First-principles data

Compound, Functional, Remark, Δz of Ni from the topmost clean-surface atoms (positive outward) [Å], Distance of Ni from the ideal lattice position [Å], Ni–Cu nearest-neighbour distance [Å], net charge on nickel (Bader partitioning) [e], Maximum host-atom displacement [Å]
Ni in place of one Cu atom in the top plane of the Cu(100) surface, rev-vdW-DF2, "run without spin, though it may be magnetic", -0.08, 0.08, 2.46, -0.10, 0.03